Q: What does DFT (r2SCAN) give for an O atom (bonded to 3 In; 3.43 Å from the defect) at an O vacancy (charge 0; the missing O was bonded to 3 In and 1 Ga; nearest metals In at 1.7 Å, Ga at 1.7 Å, In at 2.6 Å, In at 2.8 Å and In at 3.5 Å) in amorphous In-Ga-Zn oxide (In:Ga:Zn = 3:1:1) (remark: such values missed their lab check; a learned potential made the glass)?
A: The nuclear quadrupole coupling constant C_Q of ¹⁷O is 5.64 MHz and the EFG tensor asymmetry is 0.51.